Task: estimate the HSE12 result for substitutional Ta on the Nb site (Ta_Nb) (site 1 of 3) in Nb3V2CN4 [No. 156] (on 1 of 12 sublattice sites).
Answer: density of electronic states g(E) within roughly 0.4 eV on either side of the Fermi level 0.238 states/eV per atom

Task: estimate the HSE06 result for La3Zn2Ga(1 0 0) surface [No. 65] (thickness t = 7.8 Å) (remark: doubtful).
Answer: density of electronic states g(E) within roughly 0.2 eV on either side of the Fermi level 0.578 states/eV per atom

Q: What does HSE06 give for the (100) surface of InGa3Al2As6 [C2] (6.1 Å film)?
A: The theoretical VBM–CBM gap is 0.92 eV.

Q: What does LDA give for Sr3PtPd8 [No. 12]?
A: The density of electronic states g(E) within roughly 0.4 eV on either side of the Fermi level is 0.642 states/eV per atom.

Q: What does r²SCAN give for Nb4Mo8IrRh3 [Cm]?
A: The ΔH_f is -0.14 eV/atom.

Task: estimate the PBEsol result for InAu3Sb [No. 59].
Answer: ΔH_f -0.10 eV/atom

Q: What does SevenNet-0 (machine-learned potential) give for MnNiSn(1 1 0) surface [No. 216] (thickness t = 4.1 Å)?
A: The γ_surf is 1.14 J/m².

Task: estimate the rev-vdW-DF2 result for the (11-20) surface of B2PSb [R3m] (5.2 Å film) (remark: doubtful: it includes the strain energy of another functional's geometry).
Answer: γ_surf 1.34 J/m²